First-principles data

Pt at the fcc Rh Σ5 (310)[001] symmetric tilt GB, one solute atom per 0.91 nm²
functional: DFT (PBEsol)
remark: the same calculation in r2SCAN missed its lab check
energy change on moving the solute from a substitutional site in bulk Rh to the most stable segregation site: -0.19 eV

amorphous ZrO₂ on an amorphous Al₂O₃ substrate, Zr atom (bonded to 6 O at 2.02 to 2.27 Å; 4.2 Å from the defect's centre; 4.9 Å into the amorphous ZrO2 from the interface) at interstitial H (charge +1; 2.4 Å into the amorphous ZrO2 from the interface) in a stack
functional: hybrid DFT (HSE06)
remark: one small model of the interface
IAO-derived net atomic charge q(Zr) in the ground state: 1.59 e

α-quartz SiO2 (P3221), S on O's site next to a vacancy of O, charge +1, spin 1/2, about C1 symmetry, nucleus: Si with 3 O at 1.61 to 1.62 Å and 1 S at 2.10 Å, 3.45 Å from the atom with the most spin
functional: DD-PBE0 on HSE06 geometries
remark: this charge is never the stable one; the isotropic part lacks core polarization
Si-29 contact hyperfine constant: -29.7 MHz
silicon-29 dipolar hyperfine coupling constant (A∥ − A_iso)/2: -2.18 MHz

wurtzite GaN (P63mc), Li on Ga's site next to interstitial Be, charge +1, spin 1/2, about Cs symmetry, nucleus: Ga with 4 N at 1.89 to 2.03 Å and 1 Li at 2.28 Å, 2.03 Å from the atom with the most spin
functional: r²SCAN on HSE06 geometries
remark: the isotropic part lacks core polarization; in a test radical the isotropic part was over 25% off the all-electron value
Fermi contact term for ⁶⁹Ga: -92.6 MHz
axial hyperfine coupling constant b of ⁶⁹Ga (with A∥ = a + 2b): 2.55 MHz

transition state of the gas-phase ligand exchange ReCl₅ + SiH₃N(CH₃)₂ → Re(N(CH₃)₂)Cl₄ + SiH₃Cl, triplet path
functional: ωB97X-D3(BJ)
interatomic distance R(Si-Cl) of the incipient bond: 2.24 Å
Mayer bond index for the forming Si-Cl bond: 0.72

bare monoclinic ZrO₂(001) substrate, ordered monolayer of the sulfonic acid C18H38O3S (R-SO3H → RSO3* + H*, R = octadecyl, H* on a surface anion), 2.48 molecules per nm², 2 per cell
functional: optB88-vdW on rev-vdW-DF2 geometries
remark: this kind of calculation missed its lab check; such changes were mostly too negative; the surface may rebuild to a lower form; includes a rearrangement of the surface
work function change upon coating (vacuum level shift, no band bending): -1.03 eV

dinickel silicide (#62), Sc diffusion by exchange with a vacancy, on Ni's site, paired with a vacancy of Ni, axes b < a < c
functional: DFT (r2SCAN)
Bader atomic charge of scandium in the transition-state configuration: 1.44 e
Sc magnetic moment at the saddle point: 0 μ_B
relaxation volume at the saddle point: 9.4 Å^3
d_min(Sc-Ni) at the TS: 2.35 Å
d_min(Sc-Si) at the TS: 2.49 Å

m-WO₃(001)-supported Rh_2 cluster (bare support), lowest flat-lying form
functional: r²SCAN+rVV10
minimum Rh–Rh distance within the cluster: 2.54 Å
minimum distance to surface O atoms: 2.01 Å
Q_Bader of the cluster: 1.06 e
cluster-projected net spin moment, Hirshfeld scheme: 2.9 μ_B
cluster/support interaction energy with the isolated cluster kept at its adsorbed geometry (positive for attraction): 4.53 eV

cubic Y2O3 (Ia-3), Au on Y's site, on the 24d site with 6 O neighbours at a mean 2.28 Å, with the pure elements as reservoirs
functional: hybrid DFT (HSE06)
remark: a hybrid suits this metal reservoir poorly; not checked against measurements
charge-state -4 formation energy (EF at the VB maximum): 26.37 eV

amorphous oxide of Ga and Zn in the atomic ratio 1:2, O atom (bonded to 1 Ga and 2 Zn; to 4 Zn without the defect; 2.45 Å from the defect) at interstitial H (charge -1; as a hydroxyl; nearest metals Ga at 2.4 Å, Ga at 2.5 Å, Zn at 2.8 Å, Ga at 2.8 Å and Zn at 3.3 Å)
functional: LAK on r²SCAN geometries
remark: such values missed their lab check; a learned potential made the glass; it may ionize in a larger cell; metals trap two of the electrons, and in HSE06 such forms are almost never as stable as charge +1; includes a lasting rearrangement of the glass
electric quadrupole coupling constant C_Q of the O-17 nucleus: 2.01 MHz

Si-terminated tetragonal WSi₂(112) with 14.5 F per nm² preadsorbed plus a further adsorbed F atom, 1.24 nm² cell
functional: rev-vdW-DF2
remark: this method missed its lab check on clean surfaces; the surface itself rearranges; the layer rearranges into a lower form than its reference; may include a further rebuilding of the surface
adsorption energy (negative values indicate binding): -4.29 eV
shift in adsorption energy vs. the clean surface (positive if weaker): 1.37 eV

silicon-doped Ga₂O₃ in the α (R-3c) phase (Si on 3.12% of Ga sites, 1.3×10²¹ Si atoms per cm³), periodic array of neutral dopants, at the undoped r2SCAN lattice, no spin-orbit coupling
functional: LAK on r²SCAN geometries
remark: not checked against measurements
host-core-aligned shift of the valence band maximum (VBM) with doping: -0.013 eV
valence-band-edge spectral weight after doping: 95 %
Si contribution to the valence band maximum: 0.0 %
doping-induced conduction band edge shift (aligned at the host cores): -0.079 eV
remaining spectral weight at the bottom of the conduction band: 99 %
CBM weight on Si: 1.1 %

monoclinic hafnium(IV) oxide, Mg–Ti complex (Mg_Hf–Ti_Hf), in its lowest form at each charge
functional: hybrid DFT (HSE06)
remark: not checked against measurements
hydrostatic strain-induced shift in formation energy for charge state q = 0 at ΔV/V = -1.5%: -104 meV
hydrostatic strain-induced shift in formation energy for charge state q = 0 at ΔV/V = +1.5%: 108 meV
change in defect formation energy at -2% biaxial strain in the (001) plane for charge state 0: -350 meV
change in defect formation energy at +2% biaxial strain in the (001) plane for charge state 0: 180 meV
ΔEf (q = 0) at -1% strain under uniaxial stress along [100]: -28 meV
ΔEf (q = 0) at +1% strain under uniaxial stress along [100]: 32 meV

amorphous oxide of In and Zn in the atomic ratio 5:1, In atom (bonded to 6 O; 2.76 Å from the defect) at an O vacancy holding two H (charge +2; as one H on metal and a hydroxyl; the missing O was bonded to 2 In and 1 Zn; nearest metals Zn at 1.8 Å, In at 2.2 Å, In at 2.5 Å, In at 3.4 Å and In at 3.4 Å)
functional: LAK on r²SCAN geometries
remark: such values missed their lab check, which had only other elements; a learned potential made the glass
¹¹⁵In NMR quadrupolar coupling parameter C_Q: -121 MHz

bare Mo(110) surface, band of the antisymmetric Co-C stretch of CH bonded to two C and Co (one mode per cell) at the reacting site after the step CoCp(CO)2 → Co(C5H5)(CO)* + CO*, 1.1 nm² cell
functional: r²SCAN+rVV10
remark: the product may have lower forms
average bond length for the stretching mode: 2.078 Å
Cartesian IFC between the bonded atoms in the bond direction: 5.0 eV/Å²
relative contribution of the named vibration to the band: 65 %

clean In₀.₅Ga₀.₅As(110), O atom (bonded to C, and to Ga of the surface; accepting an H bond from O) of intact adsorbed acetylacetone (enol), coverage 0.69 per nm²
functional: r²SCAN on r²SCAN+rVV10 geometries
remark: the alloy is an ordered stand-in
atoms-in-molecules (AIM) charge on O in the ground state: -1.24 e

Be/Ge co-substituted wurtzite GaN with cation-site fractions of 4.17% Be and 4.17% Ge, stress-free, one quasi-random Ga44Be2Ge2N48 cell
functional: r²SCAN+rVV10
cell volume divided by the number of cation sites: 22.27 Å^3
c/a: 1.629
mean wurtzite u value: 0.3767

Ru(acac)3 adsorbed on Si0.5Ge0.5(100)-(2×1), with one H on each dimer atom, coverage 0.41 per nm², intact
functional: RPBE-D3//r²SCAN+rVV10
remark: not checked against measurements; one random arrangement of the alloy
E_ads (negative for stable adsorption): -0.65 eV

Ru₁ on 1.5% biaxially strained (tensile) graphene
functional: transition-state theory on PBEsol with r²SCAN+rVV10's prefactor
remark: the same calculation in r2SCAN+rVV10 missed its lab check on barriers
rate constant k_hop(25 °C) per path, easiest direction: 0.021 s⁻¹
rate constant k_hop(100 °C) per path, easiest direction: 19 s⁻¹
rate constant k_hop(250 °C) per path, easiest direction: 46000 s⁻¹
rate constant k_hop(400 °C) per path, easiest direction: 3.5e+06 s⁻¹

gaseous silicon difluoride (SiF2), F atom (bonded to Si; one of 2 alike), isolated molecule
functional: CCSD(T) with a fixed core hole on r²SCAN+rVV10 geometries
F 1s XPS chemical shift referenced to the F atom bonded to H in the free HF molecule: -1.08 eV

hafnium zirconate (#7), C–W complex (C_O–W_Hf), polar orthorhombic phase, Hf and Zr in alternate (001) planes, charge -1, spin 1/2, on the O site with 1 Hf and 2 Zr at a mean 2.11 Å, about C1 symmetry, nucleus: Zr with 7 O at 2.04 to 2.24 Å, 3.41 Å from the atom with the most spin
functional: DD-PBE0 on HSE06 geometries
remark: not checked against measurements
⁹¹Zr quadrupole coupling constant CQ: -19.3 MHz

4H-carborundum, Ir in an interstitial position, 4H polytype, charge -1
functional: DFT (r2SCAN)
remark: such values missed their lab check; the frozen core may make Si's shifts 10 to 20% too large
initial-state Si 2p core-level shift ΔEB with respect to the perfect crystal for the atom at 2.2 Å from the defect centre: -0.60 eV
Si 2p core-electron binding energy shift ΔCEBE referenced to defect-free bulk (initial-state model, mean of 2 atoms at a distance of 2.3 Å from the defect centre): -0.21 eV
Si 2p core-electron binding energy shift ΔCEBE referenced to defect-free bulk (initial-state model, mean of 2 atoms at a distance of 2.4 Å from the defect centre): -0.48 eV
initial-state Si 2p core-level shift ΔEB with respect to the perfect crystal for the atom at 2.6 Å from the defect centre: -0.28 eV
initial-state Si 2p ΔBE referenced to the defect-free host (1 atom, distance to defect center 3.7 Å, algebraic minimum over 2 nonequivalent sites at that distance): -0.80 eV
initial-state ΔEB(Si 2p) w.r.t. perfect crystal (one atom at r = 3.7 Å from defect center, higher-valued of 2 site types at this r): -0.62 eV

reaction of [Sb(OH)₆]⁻ with C₄H₆O₆ in water to give [Sb(C₄H₄O₆)(OH)₄]⁻ and 2 H₂O, ligand, in any protonation state: L-tartrate
functional: PBE0-D3(BJ)/SMD//B3LYP-D4 with no outer waters
remark: not checked against measurements, and ωB97M-V/SMD's mean absolute error on binding constants is 9.3 log units
log K value for the reaction at 25 °C: 10.0

bare W(110) surface, band of the W-F stretch of F bonded to Mo and W (mixed with the antisymmetric Mo-F stretch of F bonded to Mo and W; 3 modes per cell) at the reacting site after the step MoF6 → MoF5* + F*, 1.1 nm² cell
functional: r²SCAN+rVV10
remark: such values missed their lab check in r2SCAN+rVV10; the product may have lower forms
ω_harm (lowest mode of the band): 328 cm⁻¹
max. harmonic freq. in the band: 344 cm⁻¹